{"formula": "a-InGaZnO4 surface at a coverage of 6.9 OH/nm²", "case": "band of the rock of SiH2 bonded to two O (mixed with the skeletal bend at SiH2 bonded to two O; one mode per cell) at the reacting site after the step O-H* + O-SiH2(NEt2)* → (O)2SiH2* + HNEt2 (earlier: SiH2(NEt2)2 binds at O-H and loses NEt2 as HNEt2), 1.2 nm² cell", "xc": "DFT-PBEsol", "remark": "not checked against measurements; one small patch, and a learned potential made the glass; the product may have lower forms; rough, from few k-points", "I_IR per cell (in-plane, x + y) [km/mol]": 140}
{"formula": "NiSi2", "sg": "Fm-3m", "case": "Co migration by the interstitial mechanism", "xc": "RPBE on r2SCAN geometries", "remark": "not checked against measurements", "migration barrier in all three dimensions [eV]": 2.57, "transition-state solution energy of Co, highest saddle, vs. elemental bulk Co [eV]": 2.77, "true interstitial energy above the ground-state configuration on a host lattice site [eV]": 0.46, "activation energy for migration as a true interstitial, with no stop on a host atom's site [eV]": 5.13}